Calculated properties

Si(100)-(2×1) passivated with one H per dimer atom (two per dimer), etch step (*O)(*Si)(*SiH)SiH + H2O2(g) → (*O)(*SiH)SiH(OH) + *Si(OH) (H2O2 breaking the Si-Si back bond; O inserted in one of its back bonds), 1.18 nm² surface cell / HSE06-D3(BJ)//r²SCAN+rVV10 (remark: not checked against measurements) / reaction energy from the separated reactants to the product -4.83 eV